Simulation summary

PBEsol run on (101)-oriented SiZr2 surface in I4/mcm, t_film = 6.2 Å finished: surface energy σ = 2.2 J/m2
PET-OMAD-S (machine-learned potential) run on (11-20)-oriented ordered Cd0.25Hg0.25Zn0.5S surface in P3m1, t_film = 3.9 Å finished: surface energy σ = 0.3 J/m2
PET-OMat-S (machine-learned potential) run on (10-10)-oriented FeMo2O8Rb surface in P-3m1, t_film = 9.7 Å finished: surface energy σ = 1.8 J/m2
PBEsol run on (010)-oriented O5Ta2 surface in Cmmm, t_film = 13.0 Å finished: surface energy σ = 0.7 J/m2
PET-OMAD-S (machine-learned potential) run on (10-10)-oriented wurtzite CdSe surface in P6_3mc, t_film = 18.6 Å finished: surface energy σ = 0.3 J/m2
PBEsol run on (100)-oriented Ge2Pd2Sr surface in I4/mmm, t_film = 4.4 Å finished: surface energy σ = 1.0 J/m2
LDA run on (11-20)-oriented AlAs2Ga2Sb surface in P3m1, t_film = 4.1 Å (remark: doubtful: it includes the strain energy of another functional's geometry) finished: surface energy σ = 0.6 J/m2
CHGNet 0.3.0 (machine-learned potential) run on (0001)-oriented dhcp Cu surface, t_film = 10.3 Å finished: surface energy σ = 0.8 J/m2; vs observed: Cu (Fm-3m): mean surface energy = 1.67 J/m² (near melting point)